Fr₂NaFeCl₆ (Fm-3m), (110) surface plane, 11.0 Å slab; r²SCAN+rVV10 (remark: doubtful: it includes the strain energy of another functional's geometry); surface energy γ: 0.3 J/m2
Au₂AgIn₂Sn (P-4m2), point defect Ni(Au), 1-in-8 replacement; r²SCAN; substitutional energy: 0.3 eV
Cu₃GeO₄, (010)-oriented film, slab thickness of about 11 Å, indexed in the ordered cell, O atoms nearest the surface replaced with Se; GGA-PBEsol; spin polarization near the Fermi level: -33.72 %; maximum local spin moment: 0.239 μ_B
ZrRhAs (F-43m); HLE17; hole effective mass (harmonic mean over directions): 0.345 m₀